DFT results

optB88-vdW//rev-vdW-DF2 run on the reaction Mo(PhEt)2* → Mo(cyclo[C(CHCH3)CHCHCHCHCH])(PhEt)* + H* on Mo(110) precovered with 4.6 H per nm², 1.75 nm² cell, PhEt: ethylbenzene (remark: the same calculation in rev-vdW-DF2 missed its lab check on clean surfaces' barriers; any barrier to entering the layer is left out) finished: saddle-point energy with respect to the gaseous reactant = -1.57 eV
RPBE//rev-vdW-DF2 run on N2H4* → 2 NH2* on acac-precovered Ru(0001) (1.9 acac/nm²), 1.59 nm² cell, acac: acetylacetonate (remark: any barrier to entering the layer is left out) finished: saddle-point energy with respect to the gaseous reactant = -0.53 eV